Computed values

1. Lu2Zn3P4 in P63/mmc: r2SCAN meta-GGA mean atomic volume 19.3 Å³ per atom
2. monoclinic IrTeI in C2/m: r2SCAN+rVV10 mean atomic volume 28.0 Å³ per atom
3. orthorhombic CaYbZnBiAs in Cmc21: HSE06 hybrid DFT mean atomic volume 27.1 Å³ per atom
4. rhombohedral La5Mg in R32: r2SCAN meta-GGA mean atomic volume 34.8 Å³ per atom